Simulation summary

At the r2SCAN meta-GGA level, LuScFe4C4 [F222] shows an enthalpy of formation of -0.18 eV per atom.
According to HSE06 hybrid DFT, the NaNiO2(010) surface [Pmmn] (11.3 Å thick layer) has a computed energy band gap of 0.00 eV.
At the r²SCAN+D3(BJ)-ATM level, a neutral H vacancy in Cs2PdH2 [I4/mmm] (25-atom cell, from the pure elements) shows a defect formation enthalpy ΔHf of 1.52 eV.
At the TM level, γ''-FeN shows an electronic DOS in a window of about ±0.4 eV centered on the Fermi energy of 0.653 states/eV per atom.
According to r2SCAN meta-GGA, the alpha-AgAlO2(10-10) surface (6.7 Å thick layer) has a surface energy σ of 2.65 J/m^2.
According to PET-MAD-S 1.6 (machine-learned potential), Ta2NbW5 [P2/m] has a modulus of rigidity (Hill average) of 89.45 GPa, a Hill Young's modulus EH of 232.9 GPa and a Poisson's ratio (Voigt–Reuss–Hill average) of 0.302.
At the r²SCAN+rVV10 level, Al_Ga in In2GaAs2Sb [P-3m1] (1/4 substitution) shows an electronic DOS in a window of about ±0.4 eV centered on the Fermi energy of 0.427 states/eV per atom.
According to DFT (PBEsol), Mg4NiO5 [C2/m] has a computed energy band gap of 1.42 eV.
At the rVV10 level, a sheet of TaW2S3Se3 [Cm] (1 layer) (remark: doubtful) shows a work function Φ of 5.27 eV.
According to DFT-LDA, the FeCoNi3(010) surface [Cmcm] (17.3 Å thick layer) has a work function Φ of 4.77 eV.
At the MACE-MPA-0 (machine-learned potential) level, La6CSb2 [Fm-3m] shows a lowest zone-center optical phonon frequency (negative if imaginary) of 47.61 cm-1.
According to DFT-LDA, neutral V_Ge (site 1 of 6) in SnGe6 [R-3m] (Ge-rich environment, 42 atoms per supercell) (remark: doubtful: it includes the strain energy of another functional's geometry) has a defect formation enthalpy ΔHf of 1.69 eV.
According to MACE-MPA-0 (machine-learned potential), MgNi2P2 [I4/mmm] has a modulus of rigidity (Hill average) of 30.20 GPa, a Hill Young's modulus EH of 84.01 GPa, a single-crystal elastic constant C11 of 208.0 GPa, a single-crystal elastic constant C12 of 68.67 GPa, a single-crystal elastic constant C13 of 101.1 GPa and a single-crystal elastic constant C33 of 197.3 GPa.
According to optB88-vdW, Te substituting for S (site 4 of 4) in TaPt3S4Se4 [P3m1] (1 in 12) (remark: doubtful: it includes the strain energy of another functional's geometry) has a substitution energy of 1.32 eV.
According to r2SCAN meta-GGA, neutral O_i in AuAg12Sn6 [R-3] (38-atom cell, μi = μi(pure element)) has a defect formation enthalpy ΔHf of 0.43 eV.
At the r²SCAN-L level, As_Al (11-fold site) in delta-Pd2Al3 (1/27 substitution) shows an electronic DOS in a window of about ±0.4 eV centered on the Fermi energy of 0.248 states/eV per atom.
At the r2SCAN meta-GGA level, neutral S_Cd (site 5 of 6) in Cd8S7Se [Pmm2] (32-atom cell, μi = μi(pure element)) shows a defect formation enthalpy ΔHf of 3.51 eV.
According to mBEEF, Cd_Na in CsRbNa2S2 [P4mm] (1/8 substitution) (remark: doubtful: it includes the strain energy of another functional's geometry) has a substitution energy of 2.43 eV.
At the r2SCAN meta-GGA level, In2Al3N5 [R3m] shows a lattice constant a of 3.256 Å and a lattice parameter c of 40.51 Å.
According to OFR2, a neutral B interstitial in Ru2CuAl3 [P4/nmm] (24-atom cell, from the pure elements) (remark: doubtful: it includes the strain energy of another functional's geometry) has a defect formation enthalpy ΔHf of 3.03 eV.
According to PET-OMat-S (machine-learned potential), HfIrGe [P63mc] (remark: without LO-TO splitting) has a highest-frequency Γ mode without LO–TO splitting of 224 cm-1.
According to optB88-vdW, the Rb2MoO2S2(001) surface [C2/c] (4.2 Å thick layer) has a conduction band minimum below the vacuum level of 2.95 eV.
At the HSE12s level, the InAl3N2As2(11-20) surface [P3m1] (5.5 Å thick layer) (remark: doubtful: this k-mesh is coarse for a metal) shows a VBM depth below vacuum of 5.51 eV.
According to HSE06 hybrid DFT, Mn2FeAl3 [P4/mmm] has an electronic DOS in a window of about ±0.2 eV centered on the Fermi energy of 0.288 states/eV per atom, a near-EF spin polarization of -28.22 % and a largest on-site spin moment of 3.499 Bohr magnetons.
At the HISS level, CuI2O6 [P21] shows a computed E_gap (HOMO-LUMO) of 4.542 eV and a largest on-site spin moment of 0.816 Bohr magnetons.
According to HSE06 hybrid DFT, Na_Ge in Cu2GeS3 [Imm2] (1/5 substitution) has an electronic DOS in a window of about ±0.4 eV centered on the Fermi energy of 0.294 states/eV per atom.
At the HSE06+D3(BJ) level, As2S5 [C2/c] shows an enthalpy of formation of -0.15 eV per atom. Experiment gives As2S5 (phase not stated) a formation enthalpy of -35 kcal/mol (298 K).
At the r2SCAN meta-GGA level, SnReS4 [Pmma] shows an electronic DOS in a window of about ±0.4 eV centered on the Fermi energy of 0.363 states/eV per atom.
At the PET-MAD-S 1.6 (machine-learned potential) level, Nb3W [R-3m] shows an enthalpy of formation of -0.02 eV per atom.
According to PET-OMAD-S (machine-learned potential), Li substituting for Pt (next to 3 Pt and 3 Te) in mitrofanovite Pt3Te4 [R-3m] (1 in 12) has a substitution energy of 0.51 eV.
At the DFT-LDA level, B31 NiSi shows an electronic DOS in a window of about ±0.4 eV centered on the Fermi energy of 0.285 states/eV per atom.
According to r2SCAN meta-GGA, neutral V_P (site 2 of 7) in Ta2Nb6AsP7 [Pm] (32-atom cell, μi = μi(pure element)) has a defect formation enthalpy ΔHf of 4.32 eV.